Simulation summary

* the reaction MoNCl2* → MoCl2* + N* on Mo/N-terminated β-Mo2N(001): rev-vdW-DF2 (remark: this method missed its lab check; the saddle has no imaginary mode on a rigid slab; an earlier saddle may be higher) Ea from the adsorbed reactant 1.25 eV
* As2Se3 in C2/m, Ge on Se's site, on the 4i site with 3 As neighbours at a mean 2.64 Å: HSE06 (remark: a lower state may be missing; this method missed its lab check) ε(0/2-) − Ev 0.60 eV, Ec − ε(0/2-) 0.42 eV
* (11-20) 180° domain wall in wurtzite MgSe, the armchair inversion boundary, at -3% biaxial strain across the polar axis: HSE06 on r2SCAN+rVV10 geometries (remark: not checked against measurements) domain wall energy 105.1 mJ/m², barrier to domain-wall propagation by one step, whole wall moving together 124.0 mJ/m²
* GaN, Sb_{N} defect, charge 0, atom: N with 4 Ga at 1.96 to 1.97 Å, 5.1 Å from the defect: r2SCAN ΔSCF (remark: such values missed their lab check) N 1s BE shift vs. pristine crystal 0.05 eV, initial-state term of ΔEB(N 1s) (defective minus perfect crystal) 0.12 eV, core-hole screening component of the nitrogen 1s XPS chemical shift vs. the defect-free crystal -0.07 eV
* a-InGaO (In:Ga = 3:1), O atom (bonded to 2 In and 1 Ga; 2.52 Å from the defect) at an O vacancy holding one H (charge -1; as H on metal; the missing O was bonded to 1 In and 2 Ga; nearest metals Ga at 1.7 Å, Ga at 1.9 Å, In at 2.0 Å, In at 3.2 Å and Ga at 3.2 Å): r2SCAN (remark: such values missed their lab check; a learned potential made the glass; it may ionize in a larger cell; metals trap two of the electrons, and in HSE06 such forms are almost never as stable as charge +1) ¹⁷O C_Q 5.20 MHz, quadrupolar asymmetry 0.36
* rutile (TiO2), W_{Ti} defect, with the pure elements as reservoirs: HSE06 (remark: a hybrid suits this metal reservoir poorly; not checked against measurements) formation energy with the Fermi level at midgap 1.54 eV, equilibrium charge state for a mid-gap Fermi level 2 e, formation energy (charge +2, Fermi level at VBM) -1.86 eV, formation energy (charge +1, Fermi level at VBM) 1.13 eV, formation energy (charge 0, Fermi level at VBM) 4.36 eV
* gas-phase dissociative ionization e⁻ + MoCp2Br2 → MoCp2Br⁺ + Br + 2 e⁻: PBE0-D3(BJ)//ωB97X-D3(BJ) (remark: not checked against measurements; a ground state's spin is unsure) thermochemical threshold at 0 K 8.65 eV
* zb-AlN:Sc with Sc on 58.3% of cation sites, stress-free, one quasi-random Sc28Al20N48 cell: r2SCAN+rVV10 mean Bader charge on Al atoms 2.48 e, mean Bader charge on Sc atoms 1.86 e, mean Bader charge on N atoms -2.12 e
* Ge(100)-(2×1), with one H on each dimer atom, ordered monolayer of the alkyne C12H5F17 (Ge-H* + R-C≡CH → Ge-CH=CHR*, R = 1H,1H,2H,2H-perfluorodecyl), 3.13 molecules per nm², 2 per cell: BEEF-vdW on rev-vdW-DF2 geometries (remark: not checked against measurements) per-molecule reaction energy ΔEr (from the uncoated surface and gaseous reactant, ΔEr < 0 favorable) -2.61 eV
* NH3(a) + I(a) → NH2(a) + HI(a) step at the silicon-terminated (011) plane of the MnP-type phase of RhSi (indexed with b < a < c): r2SCAN+rVV10//rev-vdW-DF2 (remark: not checked against measurements) ΔE_rxn (species adsorbed separately) 1.31 eV
* corundum (Al2O3), F_{O}-C_{Al} associate, in its lowest form at each charge: HSE06 (remark: not checked against measurements) minimum principal component of the elastic dipole tensor for q = 0 (positive = expansive) -1.6 eV, intermediate principal elastic dipole component, charge 0 (sign convention: positive = expansive) -0.8 eV, elastic dipole tensor, max. principal value (q = 0, > 0 for expansion) 6.8 eV
* pristine (010) facet of Pnma NiSi (smallest lattice constant b), surface Si atom (bonded to 4 Ni and Si, and to Cl of the adsorbate; 0.1 Å above the adsorbate-free surface's top heavy atom; one of 2 alike) beside reacted Cl2 (split into 2 × Cl (on Si)), coverage 0.89 per nm²: r2SCAN ΔSCF on r2SCAN+rVV10 geometries (remark: its lab check passed, but had no case like this; the thin slab distorts; the surface is metastable, as it has a lower form; other products may be lower) EB(Si 2p3/2) (EF = 0, calibrated to one experimental line) 99.84 eV, binding energy offset of the silicon 2p3/2 photoemission peak from the substrate's own peak 0.27 eV, initial-state term of ΔEB(Si 2p3/2) relative to the substrate line 0.18 eV, core-hole screening contribution to the Si 2p3/2 BE shift relative to the substrate signal 0.09 eV
* amorphous InGaZnO4 with 6.9 OH per nm², HfCl4 adsorbed on a full inhibitor layer of (dimethylamino)trimethylsilane (bound by SiMe3(NMe2) + H* → SiC3H9* + C2H7N; 3.4 per nm²), 1.16 nm² cell, gas at 10 Pa: transition-state theory on HSE06-D3(BJ)//r2SCAN+rVV10 (remark: not checked against measurements; one patch of a glass that a learned potential made; the slab has a lower form; with estimated vibrations) log10 of the fractional coverage of physisorbed or chemisorbed intact molecules in equilibrium with the gas at 250 °C, not counting reactions -8.8
* O adsorbed on the clean m-HfO2(-111) surface, coverage 0.76 per nm²: r2SCAN+rVV10 surface deformation energy 0.61 eV, adsorbate-slab interaction energy, excluding deformation energies -3.32 eV, adsorption energy contribution from nonlocal vdW correlation -0.11 eV, ΔE_ZPE on adsorption 0.08 eV, largest harmonic wavenumber of the adsorbed species 910 1/cm
* an O vacancy with added 2 F near the interface of amorphous HfO2 on amorphous In2O3, 2.0 Å into the amorphous HfO2 from interface 1: HISS (remark: one site in one model; not checked against measurements) EB (positive = exothermic binding) from 2 atomic F, same charge 0 on both sides of the reaction 11.14 eV
* Au grown pseudomorphically on Ta(100): r2SCAN+rVV10 (remark: this method missed its lab check on wetting) ΔEf (ML 1) per atom vs. unstrained bulk metal, negative for wetting -1.08 eV, formation energy per atom of monolayer 2 relative to the unstrained bulk metal -0.26 eV, formation energy per atom of monolayer 3 relative to the unstrained bulk metal 0.08 eV, first-monolayer wetting energy per unit area relative to the bulk metal (negative = wetting) -1.60 J/m^2, cohesive energy per atom of the first monolayer on the substrate, including film–substrate bonding, vs. free atoms (positive = bound) 4.90 eV, E_buried − E_overlayer per film atom, for the first monolayer under the top substrate layer 1.87 eV